DFT results

Within r2SCAN, the (001) surface of Be1 O3 Si1 (Aem2, #39) is found to have a surface energy per unit area of 1.48 J/m^2.
Within r²SCAN+rVV10, the (0001) surface of As1 Ga1 Si4 (P63mc, #186) (remark: may be polar) is found to have a surface energy per unit area of 1.28 J/m^2.